Calculated properties

thermal atomic layer deposition of molybdenum on the Mo(110) surface using sequential pulses of Mo(EtCp)2H2 and H2, doses: 10 Pa for 2 s then 100 Pa for 10 s, with 5 s purges by a mean-field microkinetic model on optB88-vdW//rev-vdW-DF2 (worse than guessing on published processes) (remark: this model missed its lab check; the precursor already loosens a ligand as it lands; the model has no sink for the precursor's carbon, so any that stays limits growth; no growth of Mo, with solid MoC favoured; that may be false, as this functional puts deposition too far uphill) => net Mo gain per ALD cycle at a substrate temperature of 100 °C 0.00 atoms/nm², net Mo gain per ALD cycle at a substrate temperature of 200 °C 0.00 atoms/nm²